Computed values

the aqueous half-reaction [MoOF3(OH)(H2O)] + e⁻ ⇌ [MoOF3(OH)(H2O)]⁻ was studied in PBE0-D3(BJ)/SMD//B3LYP-D4 with 12 explicit outer waters (remark: the method's mean absolute error on like measurements is 0.19 V; a species often fell apart among outer waters), where its standard redox potential (vs. SHE) equals 0.73 V.
A Zn atom (bonded to 4 O; 3.94 Å from the defect) at an O vacancy (charge +2; the missing O was bonded to 1 In, 1 Ga and 2 Zn; nearest metals In at 2.2 Å, Ga at 2.4 Å, Zn at 2.4 Å, Zn at 2.5 Å and In at 3.6 Å) in InGaZnO$_{4}$ quenched into the amorphous state at 270 K ps⁻¹ was studied in r2SCAN meta-GGA (remark: not checked against measurements; a learned potential made the glass; without the cell's charged background, about 0.2 eV higher per unit of positive charge; with the core hole its sign may differ), where its initial-state ΔBE(Zn 1s) vs. the Zn mean in the defect-free film equals 0.27 eV and its ΔE$_{B}$(Zn 1s, initial state) with respect to the same site in the defect-free cell equals 0.10 eV.
Within a collision-limit estimate on r2SCAN-D4//PBE0-D3(BJ), the gas-phase reaction SiCl3(StBu) → SiCl3 + StBu (remark: not checked against measurements) is found to have an upper bound on log10(k∞/s⁻¹) at 200 °C of -18.2, an upper bound on log10(k∞/s⁻¹) at 300 °C of -11.6 and an upper bound on log10(k∞/s⁻¹) at 400 °C of -6.9.
Within scalar-relativistic LDA, the isolated neutral Ru–Cs diatomic system (lowest state found, head-on (180° c.m. scattering), c.m. energies) (remark: not checked against measurements) is found to have a classical turning point at 1 eV of 1.903 Å, a classical turning point at 3 eV of 1.830 Å, a classical turning point at 10 eV of 1.676 Å, a classical turning point at 30 eV of 1.477 Å, a classical turning point at 100 eV of 1.217 Å and a classical turning point at 300 eV of 0.974 Å.
Within a collision-limit estimate on ωB97M-V//PBE0-D3(BJ), the gas-phase reaction HfCl4(py) → HfCl4 + pyridine (py: pyridine) (remark: not checked against measurements) is found to have an upper bound on log10(k∞/s⁻¹) at 200 °C of 7.1, an upper bound on log10(k∞/s⁻¹) at 300 °C of 9.0 and an upper bound on log10(k∞/s⁻¹) at 400 °C of 10.3.
CH$_{3}$ on the Al-precovered (12.8 atoms nm⁻²), Al/Ni-terminated NiAl(110) surface (in-plane cell area 0.94 nm²) was studied in rev-vdW-DF2 (remark: the surface itself rearranges), where its closest C(ads)–Al(surf) contact equals 1.97 Å and its intramolecular C–H bond length of the adsorbed species equals 1.10 Å.
Within rev-vdW-DF2, the reaction SiH3Br* → SiH3* + Br* on Si-terminated Mo5Si3(110) (remark: not checked against measurements) is found to have an energy of reaction with all species adsorbed separately of -1.02 eV.
A (10-10) slab of TaSi$_{2}$ [P6$_{4}$22] (outer planes as cut: Si2/Ta/Si2/Si at depths of 0.0/0.7/1.3/2.0 Å) was studied in RPBE//rev-vdW-DF2 (remark: not checked against measurements), where its γ$_{surf}$ (at mid-range chemical potentials) equals 2.06 J m⁻².